Calculated properties

At the PBE level, a neutral Hf vacancy in BaSrHfTiO6 (F-43m) (40-atom cell) shows an avg. 1NN radial relaxation around the defect (+ outward, − inward) of 0.093 Å and a max. displacement of host atoms of 0.326 Å. According to PBE, a neutral Si-on-Sn antisite defect (SiSn) in SiSn (P3m1, trigonal) (cell size N_atoms = 36) has an avg. 1NN radial relaxation around the defect (+ outward, − inward) of -0.189 Å and a max. displacement of host atoms of 0.203 Å. According to PBEsol, a neutral Cd-site vacancy (VCd) (site 2 of 2) in Cd6ZnS7 (R3, rhombohedral) (cell size N_atoms = 28) has an avg. 1NN radial relaxation around the defect (+ outward, − inward) of -0.123 Å and a max. displacement of host atoms of 0.182 Å. According to LDA, a neutral Ge-site vacancy (VGe) (4-fold site) in GeSi2N4 (R3m, rhombohedral) (cell size N_atoms = 28) has an avg. 1NN radial relaxation around the defect (+ outward, − inward) of 0.134 Å and a max. displacement of host atoms of 0.152 Å. According to rVV10, a neutral Pd-site vacancy (VPd) in orthorhombic PdSe2 (cell size N_atoms = 24) has an avg. 1NN radial relaxation around the defect (+ outward, − inward) of 0.008 Å and a max. displacement of host atoms of 0.070 Å. According to PBE, a neutral Ti-site vacancy (VTi) (site 2 of 2) in Sr5ZrTi4O15 (R-3m, rhombohedral) (cell size N_atoms = 25) has an avg. 1NN radial relaxation around the defect (+ outward, − inward) of 0.121 Å and a max. displacement of host atoms of 0.222 Å. According to PBE, a neutral Ti-on-Hf antisite defect (TiHf) (site 2 of 2) in Hf2ZrTiO8 (Cm, monoclinic) (cell size N_atoms = 36) has an avg. 1NN radial relaxation around the defect (+ outward, − inward) of -0.057 Å and a max. displacement of host atoms of 0.114 Å. According to PBE, a neutral N-site vacancy (VN) (site 1 of 4) in Ge3Si3N8 (C2, monoclinic) (cell size N_atoms = 28) has an avg. 1NN radial relaxation around the defect (+ outward, − inward) of -0.090 Å and a max. displacement of host atoms of 0.228 Å. According to PBEsol, a neutral B-site vacancy (VB) in TaB (Fm-3m, cubic) (cell size N_atoms = 32) has an avg. 1NN radial relaxation around the defect (+ outward, − inward) of 0.051 Å and a max. displacement of host atoms of 0.051 Å. At the PBEsol level, a neutral Te vacancy (site 1 of 4) in Sb2Te3 (Immm) (30-atom cell) shows an avg. 1NN radial relaxation around the defect (+ outward, − inward) of -0.720 Å and a max. displacement of host atoms of 1.583 Å. At the r²SCAN level, a neutral Ir-on-Mg antisite defect (IrMg) in MgIr2Si (Fm-3m, cubic) (cell size N_atoms = 32) shows an avg. 1NN radial relaxation around the defect (+ outward, − inward) of 0.021 Å and a max. displacement of host atoms of 0.021 Å. At the r²SCAN level, a neutral Sc-site vacancy (VSc) (site 1 of 4) in Sc8InGaAl2N12 (P-1, triclinic) (cell size N_atoms = 24) shows an avg. 1NN radial relaxation around the defect (+ outward, − inward) of 0.112 Å and a max. displacement of host atoms of 0.150 Å. At the PBEsol level, a neutral Zn-site vacancy (VZn) in cubic ZnS (cell size N_atoms = 32) shows an avg. 1NN radial relaxation around the defect (+ outward, − inward) of -0.081 Å and a max. displacement of host atoms of 0.081 Å. At the PBE level, a neutral N-site vacancy (VN) (next to 3 Si) in GeSi5N8 (I-4, tetragonal) (cell size N_atoms = 28) shows an avg. 1NN radial relaxation around the defect (+ outward, − inward) of -0.046 Å and a max. displacement of host atoms of 0.169 Å. According to PBE, a neutral W-on-Ti antisite defect (WTi) (site 4 of 4) in Ti9WGe6 (Amm2, orthorhombic) (cell size N_atoms = 32) has an avg. 1NN radial relaxation around the defect (+ outward, − inward) of 0.008 Å and a max. displacement of host atoms of 0.122 Å. According to PBEsol, a neutral C-on-P antisite in Nb3CP2 (R32) (24-atom cell) has an avg. 1NN radial relaxation around the defect (+ outward, − inward) of -0.140 Å and a max. displacement of host atoms of 0.210 Å.